Calculated properties

Formula	System	Theory	Remark	Shortest pseudocubic lattice parameter [angstrom]	Intermediate axis length of the pseudocubic unit cell [angstrom]	Maximum pseudocubic lattice parameter [angstrom]
polar o-Hf0.5Zr0.5O2 with 6.25% of the cations replaced by Sr and 3.12% of the O sites left vacant as compensation	Hf15Zr15Sr2O62 SQS supercell, one configuration, matched to the polar phase's (001) plane at +2% biaxial strain, own lowest-energy orientation	r²SCAN+rVV10	not checked against measurements	4.995	5.146	5.380
ZrO2:Ca,Nb (6.25 and 12.5 cat%, respectively) in the monoclinic P21/c phase	zero stress, one Zr26Nb4Ca2O64 special quasirandom structure (SQS)	r2SCAN meta-GGA	not checked against measurements	5.148	5.224	5.316
tetragonal ZrO2:Sr,Nb (P42/nmc, 3.12% Sr and 6.25% Nb relative to all cations)	zero stress, one Zr29Nb2SrO64 special quasirandom structure (SQS)	r²SCAN+rVV10	not checked against measurements	5.087	5.107	5.198
antipolar orthorhombic (Pbca) HfO2 with La on 3.12% of the cation sites, Y on 3.12% of the cation sites and compensating vacancies on 1.56% of the O sites	stress-free, one quasi-random Hf30LaYO63 cell	r2SCAN meta-GGA	not checked against measurements	5.024	5.097	5.252
HfO2:Ba (6.25 cat%) in the monoclinic P21/c phase with compensating V_O on 3.12% of sites	Hf30Ba2O62 SQS supercell, one configuration, matched to the polar phase's (001) plane at -2% biaxial strain, own lowest-energy orientation	r²SCAN+rVV10	not checked against measurements; the monoclinic phase is strongly distorted	4.913	5.173	5.450
tetragonal HfO2:Ca,Mo (P42/nmc, 3.12% Ca and 3.12% Mo relative to all cations)	zero stress, one Hf30CaMoO64 special quasirandom structure (SQS)	DFT (PBEsol)	not checked against measurements	5.062	5.065	5.179
yttrium-doped tetragonal Hf0.25Zr0.75O2 (space group P42/nmc) with Y on 6.25% of its cation sites and compensating vacancies on 1.56% of its O sites	zero stress, one Zr23Hf7Y2O63 special quasirandom structure (SQS)	DFT-LDA	-	5.038	5.048	5.093
polar o-HfO2 with 6.25% of the cations replaced by In and 1.56% of the O sites left vacant as compensation	Hf30In2O63 SQS supercell, one configuration, matched to the polar phase's (111) plane at +2% biaxial strain, own lowest-energy orientation	r2SCAN meta-GGA	not checked against measurements	5.081	5.102	5.304
polar Pca2₁ phase of Hf0.5Zr0.5O2 with 6.25 cat.% Al and 6.25 cat.% Ta	Hf14Zr14Al2Ta2O64 SQS supercell, one configuration, matched to the polar phase's (001) plane at 0% biaxial strain, own lowest-energy orientation	DFT (PBEsol)	not checked against measurements	4.996	5.032	5.243
Hf0.5Zr0.5O2:Sc,W (12.5 and 6.25 cat%, respectively) in the monoclinic P21/c phase	zero stress, one Hf13Zr13Sc4W2O64 special quasirandom structure (SQS)	DFT (PBEsol)	not checked against measurements	5.093	5.175	5.259
ZrO2:Ge,Sn (6.25 and 6.25 cat%, respectively) in the monoclinic P21/c phase	zero stress, one Zr28Ge2Sn2O64 special quasirandom structure (SQS)	r2SCAN meta-GGA	not checked against measurements	5.135	5.144	5.386